Simulation summary

Task: estimate the PBEsol+DMFT result for TiCr2SiC4 [P3m1].
Answer: maximum PM-phase persistent d-shell moment 0.227 μ_B, maximum short-time (τ = 0) d-shell moment 1.900 μ_B and QP mass enhancement 1.236

Q: What does PET-MAD-S 1.6 (machine-learned potential) give for CdZn5S4Te2 [P3m1, #156]?
A: The average volume per atom is 23.2 A^3/atom.